When an InSe(0001) [P63/mmc]/BiSe2(10-1) stack is calculated with r2SCAN+rVV10 with HSE06 band edges, the valence band offset of the film with respect to the substrate is -0.26 eV and the conduction band offset of the film with respect to the substrate is 0.16 eV.
When a Cu2ZnSiTe4(001)/PbSe(100) stack is calculated with r2SCAN+rVV10 with HSE06 band edges (remark: this method missed its lab check), the valence band offset of the film with respect to the substrate is 0.16 eV and the conduction band offset of the film with respect to the substrate is 0.89 eV.
When a NiFe2O4(100) [spinel (110)]/Pb2ZrTiO6(100) [perovskite (110)] stack is calculated with r2SCAN+rVV10 with HSE06 band edges, the valence band offset of the film with respect to the substrate is 0.53 eV and the conduction band offset of the film with respect to the substrate is -0.07 eV.
When C2/m BiSe2(100) on P4mm PbTiO3(100) is calculated with r2SCAN+rVV10 with HSE06 band edges, the valence band offset of the film with respect to the substrate is 1.40 eV and the conduction band offset of the film with respect to the substrate is -0.74 eV.